Within BEEF-vdW + harmonic transition-state theory on rescaled rev-vdW-DF2 geometries and vibrations, H penetration into Ru(10-10) (most weakly bound H of a 14.4 atoms/nm² adlayer (10 per cell), others left on the surface, from its most stable surface site to the most stable site up to 2.15 Å deep, no tunneling) (remark: not checked against measurements; the saddle leads to a state with another adatom moved) is found to have a lg(k/s⁻¹) at 200 °C of 0.6, a lg(k/s⁻¹) at 300 °C of 2.7 and a lg(k/s⁻¹) at 400 °C of 4.3. H diffusion away from the bulk at the Si-terminated ZrSi₂(021) surface (axes c < a < b, the most weakly bound atom of an adsorbed layer of 9.8 H atoms/nm² (6 per cell), with the others left on the surface, from its most stable site up to 2.58 Å deep to that on the surface, no tunneling) was studied in BEEF-vdW + harmonic transition-state theory on rescaled rev-vdW-DF2 geometries and vibrations (remark: not checked against measurements), where its lg(k/s⁻¹) at 200 °C equals 11.0, its lg(k/s⁻¹) at 300 °C equals 11.4 and its lg(k/s⁻¹) at 400 °C equals 11.7. Within transition-state theory on r2SCAN+rVV10, the reaction Ge-Se + NH3 → Ge-NH2 + H-Se of one molecule with one Ge-Se bond in non-crystalline GeSe (single site chosen for a low-energy product: bond length 2.51 Å, Ge under attack with 3 Se neighbors, departing Se with 2 Ge neighbors and a bond angle of 101°) (remark: not checked against measurements; a learned potential made the glass; may be several orders of magnitude too high; the attacked bond doesn't fully break; no tunnelling or back reaction) is found to have a log10(k/s⁻¹) at 25 °C, with the molecule already next to the bond of -5.7 and a log10(r/s⁻¹) for the per-bond rate r at 25 °C and an equilibrium gas pressure of 1 bar of -17.7. outward diffusion of B at the Si-terminated PtSi(011) surface (axes b < a < c, 1.3 B atoms/nm², from its most stable site 2.37 to 4.73 Å deep to that up to 2.37 Å deep) was studied in r2SCAN+rVV10 + harmonic transition-state theory on rescaled rev-vdW-DF2 geometries and vibrations (remark: not checked against measurements; a host atom moved far off its site), where its lg(k/s⁻¹) at 200 °C equals 0.8, its lg(k/s⁻¹) at 300 °C equals 2.9 and its lg(k/s⁻¹) at 400 °C equals 4.4. The reaction Zr-O + H2S → Zr-SH + H-O of one molecule with one Zr-O bond in amorphous ZrO2 (at one 2.04 Å bond picked as typical, with the attacked Zr bonded to 6 O, and the leaving O to 3 Zr at angles of 106° and 142° to the bond) was studied in transition-state theory on r2SCAN+rVV10 (remark: not checked against measurements; a learned potential made the glass; other bonds change too; may be several orders of magnitude too high; the search is unsure in glasses with a metal; the attacked bond doesn't fully break; no tunnelling or back reaction), where its log10(k/s⁻¹) at 25 °C, with the molecule already next to the bond equals 2.7 and its log10(r/s⁻¹) for the per-bond rate r at 25 °C and an equilibrium gas pressure of 1 bar equals -45.1. inward transport of atomic nitrogen at the NiAl (100) facet terminated by aluminum (1.5 × 10¹⁴ N atoms/cm², from the preferred adsorption site to the preferred site up to 2.15 Å below the surface) was studied in RPBE + harmonic transition-state theory on rescaled rev-vdW-DF2 geometries and vibrations (remark: not checked against measurements), where its lg(k/s⁻¹) at 200 °C equals -12.0, its lg(k/s⁻¹) at 300 °C equals -7.7 and its lg(k/s⁻¹) at 400 °C equals -4.6. N out-diffusion at the stepped Rh(211) surface (nitrogen overlayer of 9.9 atoms/nm² (7 per cell), most loosely bound atom migrating from its most stable interstitial site in the top 2.15 Å to its most stable adsorption site, others left adsorbed) was studied in RPBE + harmonic transition-state theory on rescaled rev-vdW-DF2 geometries and vibrations (remark: not checked against measurements; a whole plane shifted sideways, so it may depend on the slab's size), where its lg(k/s⁻¹) at 200 °C equals 5.7, its lg(k/s⁻¹) at 300 °C equals 7.0 and its lg(k/s⁻¹) at 400 °C equals 7.9. inward diffusion of B at the Co/Si-terminated CoSi2(110) surface (1.2 B atoms/nm², from its most stable site up to 2.15 Å deep to that 2.15 to 4.3 Å deep) was studied in RPBE + harmonic transition-state theory on rescaled rev-vdW-DF2 geometries and vibrations (remark: not checked against measurements; a host atom moved far off its site; a lower route may have been missed; the saddle leads to a state with a displaced host atom), where its lg(k/s⁻¹) at 200 °C equals -3.2, its lg(k/s⁻¹) at 300 °C equals -0.4 and its lg(k/s⁻¹) at 400 °C equals 1.6.